Simulation summary

| crystal | space group | system | functional | remark | result | experimental value |
|---|---|---|---|---|---|---|
| VTa2NbS8 (vanadium tantalum niobium sulfide) | Pmmm, No. 47 | (001)-plane biaxial strain: -1% | RPBE | - | magnetization M 0.1 Bohr magnetons per atom | - |
| YTlTe2 | I4/mcm | - | DFT-PBEsol | doubtful | hole effective mass (harmonic mean over directions) 0.256 m_e | - |
| SnPbSSe | Pmc21, No. 26 | - | MACE-MPA-0 (machine-learned potential) | doubtful: it includes the strain energy of another functional's geometry | enthalpy of formation -0.5 eV/atom | - |
| zinc-blende FeN | F-43m | at 3 GPa | DFT-PBEsol | doubtful | density of states N(E) averaged over approximately EF ± 0.2 eV 0.675 states/eV per atom; average Fermi velocity 3.578 10⁵ m/s | - |
| Cs2AlGaS4 (cesium aluminum gallium sulfide) | C2, No. 5 | (001)-plane biaxial strain: +2.4% | HSE06@PBE | - | calculated direct band gap 4.206 eV | - |
| HCoSe2 | Cmcm, No. 63 | under 10 GPa | DFT-r2SCAN | - | lattice constant a 3.441 Å; cell length b 14.90 Å; unit cell dimension c 4.653 Å; D_calc 6.066 g cm⁻³; ⟨dNN⟩ 2.001 Å; distance from hydrogen to the closest atom in its first coordination shell 1.694 Å | - |
| Ag (elemental silver) | Im-3m, No. 229 | - | DFT-PBE | - | density of states N(E) averaged over approximately EF ± 0.2 eV 0.284 states/eV per atom; average Fermi velocity 13.85 10⁵ m/s; elastic stiffness constant C11 84.99 GPa; elastic stiffness constant C12 93.39 GPa; elastic stiffness constant C44 57.13 GPa | - |
| A15 Mo3Pt | - | - | DFT-PBEsol | - | lattice constant a 4.958 Å; D_calc 13.16 g cm⁻³; ⟨dNN⟩ 2.552 Å; distance from molybdenum to the closest atom in its first coordination shell 2.479 Å; longest Mo bond length in the first coordination shell 3.036 Å | a = 4.989 Å (A15) |